Simulation summary

near-interfacial V_O in an amorphous Al2O3/InGaZn4O7 bilayer, both layers amorphous (2.2 Å into the amorphous InGaZn4O7 from interface 1, total charge +2, reaction: H in the O vacancy + H on a nearby anion → the vacancy + H2) was studied in HISS (remark: one path at one site in one model; the reactants have a lower arrangement; not checked against measurements), where its Ea,fwd equals 1.43 eV and its reaction energy equals 1.02 eV.
an O vacancy near the interface of SiO2 on Si(001) (model 2) (1.4 Å into the Si from interface 1, total charge 0, reaction: Si-Si + H2 → Si-H + H-Si) was studied in HISS (remark: one path at one site in one model; may include a change elsewhere in the stack; the reactants have a lower arrangement; not checked against measurements), where its Ea,fwd equals 2.35 eV and its reaction energy equals 0.19 eV.
host Si-O bond close to the interface of an amorphous SiO2 film on amorphous InGaZnO4 (0.1 Å into the amorphous InGaZnO4 from interface 2, total charge 0, reaction: Si-O + H2O → Si-OH + H-O) was studied in DFT-HSE06 (remark: one path at one site in one model; not checked against measurements), where its Ea,fwd equals 1.51 eV.
N-vacancy defect near the interface between Si3N4 and Si(001) (2.1 Å into the amorphous Si3N4 from interface 1, total charge +2, reaction: H in the N vacancy → the vacancy + H on a nearby anion) was studied in HISS (remark: one path at one site in one model; more than one step, with one saddle converged; not checked against measurements), where its Ea,fwd equals 2.07 eV.
a Ge dangling bond (backed by three O) near the interface of GeO2 on Ge(001) (3.7 Å into the amorphous GeO2 from interface 2, total charge 0, reaction: Ge-H + H′2 → Ge-H′ + HH′) was studied in DFT-r2SCAN (remark: one path at one site in one model; not checked against measurements), where its Ea,fwd equals 3.16 eV.
Within r2SCAN+rVV10, a twofold-coordinated N with a dangling bond (bonded to two Si) near Si3N4/GaN interfaces on polar GaN faces (2.7 Å into the amorphous Si3N4 from interface 1, the Ga face, (0001), of GaN against Si3N4, total charge 0, reaction: N• + H2 → N-H + H) (remark: one path at one site in one model; the released atom ends up bonded, not free; not checked against measurements) is found to have an Ea,fwd of 0.32 eV, a barrier height for the reverse reaction of 1.79 eV and a reaction energy of -1.47 eV.
Within RPBE, an As dangling bond (backed by two Ga and one Al) near the interface of Al2O3 on As-terminated GaAs(001) (1.0 Å into the GaAs from interface 2, the lower As-terminated (001) face of GaAs against Al2O3, total charge 0, reaction: among the atoms of As• + HF, a step that breaks As-H and Al-F and forms As-H and Al-F) (remark: one path at one site in one model; a more direct path may be much lower; an end point may not be fully relaxed; more than one step, with one saddle converged; not checked against measurements) is found to have an Ea,fwd of 1.89 eV and a barrier height for the reverse reaction of 0.87 eV.
a three-Ga-backed N dangling-bond trap near SiO2 on polar-face GaN (0.8 Å into the GaN from interface 2, the N face, (000-1), of GaN against SiO2, total charge 0, reaction: N• + H2 → N-H + H) was studied in r2SCAN+rVV10 (remark: one path at one site in one model; the reactants have a lower arrangement; not checked against measurements), where its Ea,fwd equals 0.03 eV and its reaction energy equals -0.64 eV.
a regular O atom near the interface of HfO2/SiO2 on Si(001) (1.3 Å into the amorphous SiO2 from interface 4, the lower (001) face of Si against SiO2, total charge +1, reaction: H in a bond of the channel → H on the interface's O) was studied in DFT-HSE06 (remark: one path at one site in one model; not checked against measurements), where its Ea,fwd equals 1.95 eV, its barrier height for the reverse reaction equals 1.70 eV and its reaction energy equals 0.25 eV.
A Si dangling bond (backed by two Si and one Ge, a model of the Pb1 centre) near the interface of SiO2 on Si0.75Ge0.25(001) pseudomorphic to Si (1.0 Å into the Si0.75Ge0.25 from interface 1, total charge 0, reaction: Si• + HF → Si-F + H) was studied in DFT-HSE06 (remark: one path at one site in one model; a route with other bond changes is lower; an end point may not be fully relaxed; more than one step, with one saddle converged; the path dips below its start; not checked against measurements), where its Ea,fwd equals 1.93 eV.
ordinary oxygen site in the vicinity of the interface of amorphous Al2O3 on amorphous InGaZnO4 (0.4 Å into the amorphous Al2O3 from interface 2, total charge +1, reaction: O-H → H on another O, sought towards the channel's middle) was studied in DFT-r2SCAN (remark: one path at one site in one model; the start is hardly a minimum; not checked against measurements), where its Ea,fwd equals 0.01 eV and its reaction energy equals -0.88 eV.
a C dangling bond with three Si back bonds near the interface of SiO2 on 4H-SiC{0001} polar faces (0.8 Å into the 4H-SiC from interface 2, the C face, (000-1), of 4H-SiC against SiO2, total charge 0, reaction: C• + HF → C-F + H) was studied in HISS (remark: one path at one site in one model; not checked against measurements), where its Ea,fwd equals 3.62 eV, its barrier height for the reverse reaction equals 1.00 eV and its reaction energy equals 2.62 eV.
an O vacancy near the interface of the (001) face of monoclinic HfO2 on amorphous SiO2 (0.2 Å into the monoclinic HfO2 from interface 1, total charge 0, reaction: the O vacancy + H2 → 2 H on its cations) was studied in RPBE (remark: one path at one site in one model; not checked against measurements), where its Ea,fwd equals 1.05 eV, its barrier height for the reverse reaction equals 1.42 eV and its reaction energy equals -0.37 eV.
a Ge dangling bond (backed by two Ge and one Si) near the interface of SiO2 on relaxed Si0.25Ge0.75(001) (0.5 Å into the Si0.25Ge0.75 from interface 2, total charge 0, reaction: Ge• + H2 → Ge-H + H) was studied in DFT-r2SCAN (remark: one path at one site in one model; the released atom ends up bonded, not free; more than one step, with one saddle converged; the same calculation in HSE06 missed its lab check), where its Ea,fwd equals 1.45 eV.
an O vacancy near the interface of amorphous Al2O3 on bixbyite In2O3(001) (2.5 Å into the bixbyite In2O3 from interface 2, total charge 0, reaction: the O vacancy + H2 → 2 H on its cations) was studied in r2SCAN+rVV10 (remark: one path at one site in one model; not checked against measurements), where its Ea,fwd equals 0.32 eV, its barrier height for the reverse reaction equals 1.26 eV and its reaction energy equals -0.94 eV.
an O vacancy near the interface of orthorhombic Hf0.5Zr0.5O2(100) on amorphous SiO2 (1.8 Å into the orthorhombic Hf0.5Zr0.5O2 from interface 1, total charge 0, reaction: the O vacancy + H2 → 2 H on its cations) was studied in DFT-HSE06 (remark: one path at one site in one model; an end point may not be fully relaxed; more than one step, with one saddle converged; not checked against measurements), where its Ea,fwd equals 0.49 eV.
Within DFT-HSE06, near-interfacial V_O in an amorphous Al2O3/InGa3Zn2O8 bilayer, both layers amorphous (4.9 Å into the amorphous InGa3Zn2O8 from interface 1, total charge +1, reaction: H in the O vacancy → the vacancy + H on a nearby anion) (remark: one path at one site in one model; not checked against measurements) is found to have an Ea,fwd of 0.74 eV, a barrier height for the reverse reaction of 0.68 eV and a reaction energy of 0.06 eV.
ordinary oxygen site in the vicinity of the interface of amorphous HfO2 on amorphous In3GaZn2O8 (3.4 Å into the amorphous HfO2 from interface 1, total charge +1, reaction: among the atoms of O-H, a step that breaks O-H and forms Zn-O and O-H) was studied in HISS (remark: one path at one site in one model; a more direct path may be much lower; not checked against measurements), where its Ea,fwd equals 1.57 eV and its barrier height for the reverse reaction equals 1.57 eV.
the •Si≡N3 defect near the interface of Si3N4 on polar-face Al0.25Ga0.75N (1.0 Å into the amorphous Si3N4 from interface 2, the N face, (000-1), of Al0.25Ga0.75N against Si3N4, total charge 0, reaction: Si• + H2O → Si-OH + H) was studied in r2SCAN+rVV10 (remark: one path at one site in one model; the released atom ends up bonded, not free; not checked against measurements), where its Ea,fwd equals 1.11 eV, its barrier height for the reverse reaction equals 0.79 eV and its reaction energy equals 0.32 eV.
a regular O atom near the interface of amorphous HfO2 on amorphous InGa3Zn2O8 (3.0 Å into the amorphous HfO2 from interface 2, total charge +1, reaction: O-H → H on another O, sought towards the channel's middle) was studied in DFT-r2SCAN (remark: one path at one site in one model; not checked against measurements), where its Ea,fwd equals 1.31 eV, its barrier height for the reverse reaction equals 1.19 eV and its reaction energy equals 0.13 eV.
near-interfacial V_O in an amorphous Al2O3/In3GaZn2O8 bilayer, both layers amorphous (1.4 Å into the amorphous Al2O3 from interface 2, total charge 0, reaction: the O vacancy + H2 → 2 H on its cations) was studied in DFT-HSE06 (remark: one path at one site in one model; the reactants have a lower arrangement; not checked against measurements), where its Ea,fwd equals 0.80 eV and its reaction energy equals -1.46 eV.
Within RPBE, near-interfacial V_O in an amorphous HfO2/InGaZn4O7 bilayer, both layers amorphous (1.0 Å into the amorphous HfO2 from interface 1, total charge 0, reaction: the O vacancy + H2 → 2 H on its cations) (remark: one path at one site in one model; not checked against measurements) is found to have an Ea,fwd of 0.12 eV, a barrier height for the reverse reaction of 1.33 eV and a reaction energy of -1.20 eV.
Within DFT-HSE06, host Ga-O bond close to the interface of an amorphous HfO2 film on amorphous InGaZnO4 (1.4 Å into the amorphous InGaZnO4 from interface 2, total charge 0, reaction: among the atoms of Ga-O + H2, a step that breaks Ga-O and H-H and forms Ga-O, In-H, Zn-O and O-H) (remark: one path at one site in one model; a more direct path may be much lower; not checked against measurements) is found to have an Ea,fwd of 0.90 eV and a barrier height for the reverse reaction of 1.08 eV.
Within DFT-HSE06, an O vacancy near the interface of the (001) face of monoclinic ZrO2 on amorphous SiO2 (0.2 Å into the monoclinic ZrO2 from interface 1, total charge +1, reaction: H in the O vacancy → the vacancy + H on a nearby anion) (remark: one path at one site in one model; a route with other bond changes is lower; not checked against measurements) is found to have an Ea,fwd of 2.44 eV and a barrier height for the reverse reaction of 0.64 eV.
Within r2SCAN+rVV10, a dangling bond on an As atom bonded to one Al, one Ga and one In, near the interface of Al2O3 with As-terminated In0.5Ga0.5As(001) (1.1 Å into the In0.5Ga0.5As from interface 1, the upper As-terminated (001) face of In0.5Ga0.5As against Al2O3, total charge 0, reaction: among the atoms of As• + HF, a step that breaks F-H and forms As-H) (remark: one path at one site in one model; a more direct path may be much lower; not checked against measurements) is found to have an Ea,fwd of 0.05 eV and a barrier height for the reverse reaction of 0.74 eV.
a Ga dangling bond (backed by three N) near the interface of Al2SiO5 on GaN(0001) (0.9 Å into the GaN from interface 1, the Ga face, (0001), of GaN against Al2SiO5, total charge +1, reaction: Ga-H + H on an anion → bare Ga + H2) was studied in DFT-r2SCAN (remark: one path at one site in one model; the reactants have a lower arrangement; not checked against measurements), where its Ea,fwd equals 0.09 eV and its reaction energy equals -0.06 eV.
an O vacancy near the interface of amorphous Al2O3 on one-layer WSe2 (1.7 Å into the amorphous Al2O3 from interface 1, total charge +1, reaction: H in the O vacancy → the vacancy + H on a nearby anion) was studied in r2SCAN+rVV10 (remark: one path at one site in one model; may include a change elsewhere in the stack; not checked against measurements), where its Ea,fwd equals 1.53 eV, its barrier height for the reverse reaction equals 1.04 eV and its reaction energy equals 0.49 eV.
Within r2SCAN+rVV10, a regular Al-O bond near the interface of Al2O3 on Al0.25Ga0.75N(0001) (1.6 Å into the amorphous Al2O3 from interface 1, the Ga face, (0001), of Al0.25Ga0.75N against Al2O3, total charge 0, reaction: Al-O + H2 → Al-H + H-O) (remark: one path at one site in one model; not checked against measurements) is found to have an Ea,fwd of 0.38 eV.
Within RPBE, a missing oxygen atom near the interface of o-Hf0.5Zr0.5O2(100) on a-Al2O3 (0.0 Å into the amorphous Al2O3 from interface 1, total charge 0, reaction: among the atoms of the O vacancy + H2, a step that breaks Al-H and Al-H and forms Zr-H and Hf-H) (remark: one path at one site in one model; a more direct path may be much lower; a higher saddle may be missing; more than one step, with one saddle converged; not checked against measurements) is found to have an Ea,fwd of 1.03 eV.
Within DFT-HSE06, Si dangling-bond defect of the N_2O≡Si type near the interface of Si4O5N2 on Si(001) (4.1 Å into the amorphous Si4O5N2 from interface 1, total charge 0, reaction: Si-H + H2O → Si-OH + H2) (remark: one path at one site in one model; an end point may not be fully relaxed; not checked against measurements) is found to have an Ea,fwd of 0.07 eV, a barrier height for the reverse reaction of 1.96 eV and a reaction energy of -1.88 eV.
Within r2SCAN+rVV10, an N dangling bond (backed by three Ga) near the interface of Al2O3 on GaN(0001) (1.1 Å into the GaN from interface 2, the N face, (000-1), of GaN against Al2O3, total charge 0, reaction: N-H + H′2 → N-H′ + HH′) (remark: one path at one site in one model; not checked against measurements) is found to have an Ea,fwd of 1.84 eV, a barrier height for the reverse reaction of 1.84 eV and a reaction energy of 0.00 eV.
a Si dangling orbital (•Si≡Ge2O) in the near-interface region of HfO2/SiO2 on (001)-oriented Si0.75Ge0.25 strained to the Si lattice (0.4 Å into the Si0.75Ge0.25 from interface 4, the lower (001) face of Si0.75Ge0.25 against SiO2, total charge 0, reaction: Si-H → H in one of that atom's back bonds) was studied in RPBE (remark: one path at one site in one model; the same calculation in HSE06 missed its lab check), where its Ea,fwd equals 1.67 eV, its barrier height for the reverse reaction equals 0.08 eV and its reaction energy equals 1.60 eV.